Formula & Symmetry & Case & Functional & Remark & Result \\
\hline
GaInZnO$_{4}$ & R3m & $\mathrm{P_{Ga}}$ center, ordered model, charge +2 & HSE06 (partly with r²SCAN force constants) + T-matrix & not checked against measurements; the defect's scattering is probably a little low; a charged defect's resonance can depend on the cell's size; the real, disordered material conducts heat much less well & lowest resonance frequency of phonon scattering from scattering phase shifts, sharp and broad resonances alike 4.1 THz \\
MoSi$_{2}$ & I4/mmm & $\mathrm{Vac_{Mo}}$ center & DFT-PBEsol & the same calculation in r2SCAN missed its lab check on diffusion in compounds; a lower path may exist; uses lower magnetic states in which it wasn't relaxed; may not be converged with the cell's size & Q⊥c (formation plus migration), stoichiometric crystal at 300 °C 7.95 eV; activation enthalpy for diffusion parallel to c, ΔH$_{f}$ + ΔH$_{m}$, at stoichiometry and 300 °C 9.65 eV \\
transition state of the gas-phase ligand exchange Sb(N(CH3)2)3 + SiH2Cl2 → Sb(N(CH3)2)2Cl + SiH2ClN(CH3)2 & - & singlet path & ωB97X-D3(BJ) & - & Sb-N distance (breaking bond) 2.22 angstrom; MBO of the breaking Sb–N bond 0.55; Si-Cl distance (breaking bond) 2.32 angstrom; MBO of the breaking Si–Cl bond 0.72; r(Sb–Cl) for the bond being formed 2.88 angstrom; Sb–Cl Mayer bond order (forming bond) 0.27 \\
reaction Al(Me-amd)(C2H5)2* → Al(Me-amd)(C2H5)* + C2H5* on Al/Cu-terminated θ-CuAl2(101) & - & Me-amd: N,N'-dimethylacetamidinate & r²SCAN+rVV10//rev-vdW-DF2 & the same calculation in rev-vdW-DF2 missed its lab check & forward activation barrier from the adsorbed reactant 0.19 eV; transition-state energy referenced to the vapour-phase reactant -1.51 eV \\